Task: estimate the PBEsol result for wurtzite AlN with Mg on 16.7% of the cation sites and Ta on 8.33% of the cation sites ((0001) film at -3% biaxial strain, one quasi-random Al36Mg8Ta4N48 cell) (remark: not checked against measurements).
Answer: ε$_{⊥}$(0) relative to c at fixed strain 8.75 and static k value along c at fixed strain 10.26

Q: What does rev-vdW-DF2 give for B-precovered Mo(110) (23.2 B per nm²) with adsorbed BCl$_{2}$ (1.12 nm² cell)?
A: The shortest B-B bond length at the adsorbate/surface interface is 1.73 angstrom and the longest intra-adsorbate Cl-B bond length is 1.77 angstrom.

Task: estimate the optB88-vdW//rev-vdW-DF2 result for CF$_{2}$CCHC(CF$_{2}$)O adsorbate on the aluminum-terminated (001) face of θ-CuAl$_{2}$ (remark: the same calculation in rev-vdW-DF2 missed its lab check; some starts fell apart, so it may be short-lived).
Answer: formation energy with H$_{2}$O(g), CH$_{4}$(g), HF(g) and H$_{2}$(g) as reference species 6.91 eV

Q: What does detailed balance with unit sticking on RPBE//rev-vdW-DF2 give for Ru(10$\bar{1}$1) with adsorbed CH$_{3}$NC(CH$_{3}$)NCH$_{2}$ (remark: the same calculation in rev-vdW-DF2 missed its lab check on binding energies)?
A: The log10(k$_{d}$/s⁻¹) for desorption at 200 °C is -3.1, the log10(k$_{d}$/s⁻¹) for desorption at 300 °C is 0.7 and the log10(k$_{d}$/s⁻¹) for desorption at 400 °C is 3.4.

Task: estimate the ωB97M-V/SMD//B3LYP-D4 result for the aqueous cleavage of the Si-O bond of Si(OH)3-OH by HF2⁻ (1 further explicit water, etchant at 1 mol/L, associative path) (remark: this method missed its lab check; with so few waters the separated reactants lie too high, so the etchant seems too reactive).
Answer: ΔG‡ at 25 °C (maximum rise in G from the reactants or any prior minimum) 35.8 kJ mol⁻¹, log10 of the Eyring rate constant per bond (s⁻¹) at 25 °C and 1 M etchant 6.5 and log10 k$_{Eyring}$ (second order, per bond, k in L mol⁻¹ s⁻¹, dilute limit, 25 °C) 6.5

Q: What does rev-vdW-DF2 give for CHC(C)O* → CCO* + CH* on Rh(211) precovered with 16.9 O atoms/nm² (1.07 nm² cell) (remark: the layer has a lower arrangement that the search missed; the surface itself rearranges; the layer rearranges into a higher form than its reference, and a lower one may exist; may include a further rebuilding of the surface; the layer is metastable)?
A: The C···C distance in the TS, breaking bond is 1.95 angstrom, the magnitude of the imaginary vibrational wavenumber at the saddle point, slab kept rigid is 349 1/cm, the Q$_{ads}$^TS (Bader, net) is -0.46 e and the ΔZPE‡ (forward) is -0.09 eV.

Q: What does r²SCAN give for a Ga atom (bonded to 4 O at 1.81 to 1.89 Å) (the higher in coupling of 2 such) in a-InGaO (In:Ga = 1:1) (defect-free, quenched sample 2) (remark: such values missed their lab check; a learned potential made the glass)?
A: The ⁷¹Ga quadrupole coupling constant (C_Q) is 21.4 MHz and the quadrupolar asymmetry is 0.43.

Task: estimate the optB88-vdW//rev-vdW-DF2 result for SiH$_{2}$Cl* → SiH$_{2}$* + Cl* on Si-terminated HfSi(210) (b < c < a) (remark: not checked against measurements).
Answer: reaction energy with each species adsorbed separately -0.44 eV

Q: What does rev-vdW-DF2 give for W(110) with adsorbed SiH$_{3}$Br (remark: some starts fell apart, so it may be short-lived)?
A: The change in zero-point energy upon adsorption is -0.05 eV, the net Bader charge of the adsorbate is -0.70 e, the Δφ on adsorption at 1.14 nm² per adsorbate is 0.03 eV and the harmonic ν$_{max}$ of the adsorbate is 1610 1/cm.

Task: estimate the PBEsol result for the band of the wag of NH2 bonded to Si (mixed with the Si-N stretch of NH2 bonded to Si; 3 modes per cell) at the reacting site before the step N-H* + SiMe3(NMe2) → N-SiMe3* + HNMe2 on Si(100)-(2×1), with one NH2 and one H on each dimer, and every NH2 on the same side of the row (1.2 nm² cell) (remark: not checked against measurements; less sure, as it couples to atoms that were held).
Answer: IR intensity per cell with the field normal to the surface 160 km/mol

Q: What does HSE06 give for cadmium-site tin in wurtzite CdSe (space group P6$_{3}$mc) (remark: a further charge may be stable)?
A: The upper limit of the stable charge-state range is 2 e and the lowest thermodynamically stable charge state is 0.00 e.

Task: estimate the B2GP-PLYP-D3(BJ)//ωB97X-D3(BJ) result for the TaO(NH$_{2}$)$_{2}$⁺ + NH$_{2}$ + 2e⁻ channel in electron ionization of gas-phase TaO(NH$_{2}$)$_{3}$ (remark: not checked against measurements).
Answer: thermodynamic threshold energy at 0 K 11.48 eV